PdNi, thin (110)-oriented layer, about 8 Å thick ({100} on the underlying cubic axes); r2SCAN; WF 4.9 eV
VScC₂ (11-20) (R-3m, No. 166), 4.6 Å film; PBE; WF 3.9 eV
ordered Hf₀.₅Zr₀.₅Si (010) (Pmc2₁, No. 26), 10.6 Å film; PBE; WF 3.9 eV
ordered Mg₀.₂₅Zn₀.₇₅O, thin (010)-oriented layer, about 8 Å thick ({110} on the underlying tetragonal axes), with Cd for the outermost Zn; LDA; WF 6.0 eV
beta-tin-type indium antimonide (100), 14.5 Å film; PBEsol; WF 4.3 eV [measured: InSb (zinc blende, F-43m): work function 4.77 eV]
Al₃Cu₂ (001) (Immm, No. 71), 6.9 Å film; PBEsol; WF 4.0 eV
L11 PdPt (11-20), 8.2 Å film; PBEsol; WF 5.2 eV
NiPdGeSi (010) (Pmc2₁, No. 26), 11.8 Å film; PBEsol; WF 4.3 eV
PdSr₂O₃, thin (001)-oriented layer, about 13 Å thick, with Pb for the outermost Sr; rev-vdW-DF2 (remark: doubtful); WF 3.9 eV
gallium nitride (11-20) (R-3m, No. 166), 7.9 Å film; LDA; WF 4.8 eV [measured: GaN (P63mc): work function 4.1 eV]
Mo₂WTa (010) (Cmm2, No. 35), 11.4 Å film; LDA; WF 4.5 eV
CoIrSi₂, thin (001)-oriented layer, about 9 Å thick, with Ru for the outermost Ir; PBE; WF 4.5 eV